DFT results

r²SCAN gives neutral carbon on the silicon site (CSi) (site 1 of 2) in TiMoSiC<sub>3</sub> (No. 156) (supercell size: 48 atoms, reference: pure elements) an energy of formation of 5.1 eV.
r²SCAN predicts that a neutral native germanium interstitial (Ge<sub>i</sub>) in MgLa<sub>2</sub>Ni<sub>4</sub>Ge<sub>3</sub> (No. 115) (supercell size: 30 atoms, reference: pure elements) (remark: doubtful: a label or description may not fit the structure that was computed) has an energy of formation of 1.1 eV.
LDA gives a neutral missing tellurium atom (VTe) in antiperovskite Na<sub>3</sub>TeH (supercell size: 40 atoms, reference: pure elements) an energy of formation of 4.0 eV.
SG4 predicts that neutral gallium on the indium site (GaIn) (site 1 of 7) in In<sub>7</sub>GaAs<sub>5</sub>Sb<sub>3</sub> (No. 160) (supercell size: 48 atoms, reference: pure elements) (remark: doubtful: it includes the strain energy of another functional's geometry) has an energy of formation of 0.0 eV.
GGA-PBEsol gives a neutral missing vanadium atom (Va<sub>V</sub>) in V<sub>2</sub>TaNb<sub>2</sub>C<sub>5</sub> (No. 12) (supercell size: 30 atoms, reference: pure elements) an energy of formation of 4.7 eV.
GGA-PBEsol predicts that neutral boron at an interstitial site (B<sub>i</sub>) in V<sub>2</sub>Ru (No. 139) (27-atom supercell, Ru-rich conditions) has an energy of formation of 1.8 eV.
MACE-MPA-0 (machine-learned potential) gives a neutral missing ruthenium atom (VRu) in Li<sub>4</sub>RuH<sub>6</sub> (No. 167) (supercell size: 44 atoms, reference: pure elements) an energy of formation of 4.1 eV.
r²SCAN+SOC gives neutral nitrogen at an interstitial site (N<sub>i</sub>) in Y<sub>3</sub>SeS<sub>2</sub> (No. 164) (supercell size: 24 atoms, reference: pure elements) (remark: doubtful: it includes the strain energy of another functional's geometry) an energy of formation of -0.9 eV.